[r2SCAN+rVV10] tetragonal (P42/nmc) phase of Hf0.5Zr0.5O2 doped with Er on 6.25% of cation sites, with 1.56% of the O sites vacant for charge compensation, on a (001) polar-phase template at +2% epitaxial strain, in its own energetically favored orientation, one Hf15Zr15Er2O63 quasirandom configuration (remark: the tetragonal cell is distorted, and is tetragonal only on average): Born effective charge Z* of Er (average) = 3.85 e, Born effective charge Z* of Hf (average) = 5.06 e, Born effective charge Z* of Zr (average) = 5.16 e, Born effective charge Z* of O (average) = -2.56 e
[optB86b-vdW on r2SCAN geometries] Ta4N5 [I4/m], Co dopant on a N site (CoN), most favorable crystallographically distinct site (remark: not checked against measurements): defect formation energy of dissolved Co, chemical potentials set by bulk Co and N2 = 3.31 eV
[r2SCAN+rVV10] Au single atom on pristine 1T-phase HfS2 monolayer, free-standing (remark: not checked against measurements): permeation barrier across the sheet, referenced to the landing site = 2.51 eV
[LAK on r2SCAN geometries] a-InGaZnO (In:Ga:Zn = 1:3:2), Zn atom (bonded to 4 O; 3.08 Å from the defect) at an O vacancy (charge +2; the missing O was bonded to 3 Ga; nearest metals Ga at 1.7 Å, Ga at 1.9 Å, Zn at 3.1 Å, Zn at 3.3 Å and Ga at 3.4 Å) (remark: such values missed their lab check; a learned potential made the glass; includes a lasting rearrangement of the glass): ⁶⁷Zn C_Q = 24.4 MHz
[binary-encounter-Bethe (BEB) theory on Hartree-Fock orbitals with an ωB97M-V threshold] gaseous CH2OH, name: hydroxymethyl radical: peak total electron-impact ionisation cross-section = 4.49 Å²
[r2SCAN+rVV10//rev-vdW-DF2] CH3CH2I* → C2H5* + I* on Ir(111) (remark: not checked against measurements): reaction energy at infinite separation of the adsorbed species = -1.45 eV
[GGA-PBEsol] one Cu adatom at the triangular-microfaceted B step of the Rh(111) surface (remark: the same calculation in r2SCAN+rVV10 missed its lab check on barriers): activation energy for adatom hopping on the upper terrace = 0.131 eV, diffusion barrier for hopping along the lower step edge = 0.515 eV, hopping barrier for interlayer transport down the step, measured from the upper-edge site = 0.550 eV, Ehrlich-Schwoebel (ES) barrier, hopping mechanism, as descent saddle minus terrace saddle = 0.449 eV, step-down diffusion barrier via atomic exchange, relative to the upper-edge site = 0.703 eV, ESB for descent by exchange (descent transition state relative to terrace transition state) = 0.601 eV
[r2SCAN on PBEsol geometries] Mo [Im-3m], Mg on Mo's site at the 1/2⟨111⟩ screw dislocation, Burgers vector 1/2⟨111⟩, line along ⟨111⟩, one defect per 8.1 Å of line (remark: this method missed its lab check in other metals): defect–dislocation binding energy, positive for attraction = 0.44 eV
[r²SCAN] amorphous InGaZnO4 with a low mass density of 4.75 g cm⁻³, O atom (bonded to 2 In and 2 Zn; 3.61 Å from the defect) at an O vacancy holding two H (charge +2; as one H on metal and a hydroxyl; the missing O was bonded to 2 In, 1 Ga and 1 Zn; nearest metals Zn at 2.0 Å, Ga at 2.1 Å, In at 2.6 Å, In at 2.7 Å and Ga at 3.3 Å) (remark: such values missed their lab check; a learned potential made the glass): nuclear quadrupole coupling constant C_Q of ¹⁷O = 1.96 MHz, quadrupole asymmetry parameter η = 0.67
[r2SCAN with a full core hole] a-InGaZnO (In:Ga:Zn = 2:1:2), O atom (neighbours Ga at 1.95 Å (which has 4 O), Zn at 2.09 Å (4 O), In at 2.13 Å (5 O), In at 2.28 Å (6 O); 2.47 Å from the defect) at an O vacancy (charge +2; the missing O was bonded to 3 In; nearest metals In at 2.2 Å, In at 2.9 Å, In at 3.0 Å, Zn at 3.1 Å and Ga at 3.6 Å) (remark: such values missed their lab check; a learned potential made the glass): O K-edge NEXAFS onset shift referenced to the same atom without the defect = -0.24 eV, O K-edge XAS spectral centroid relative to that of the same atom in the absence of the defect = -0.12 eV
[r2SCAN+rVV10] rock salt AlN with Mg on 8.33% of the cation sites and Hf on 8.33% of the cation sites, stress-free, one quasi-random Al40Mg4Hf4N48 cell (remark: not checked against measurements): unit-cell parameter a = 4.118 angstrom
[r²SCAN] zinc-blende GeSi, O interstitial defect (O_i), ordered host, defect in charge state 0 (remark: rough, as an atom is too loosely held to be harmonic): O–Si stretching force constant for the nearest Si atom = 29.5 eV/Å², O–Ge stretching force constant for the nearest Ge atom = 19.4 eV/Å², O–Ge stretching force constant for the 2nd nearest Ge atom = 1.4 eV/Å², k_stretch(O–Si) for the 2nd–3rd closest Si atoms to O = 1.1 eV/Å²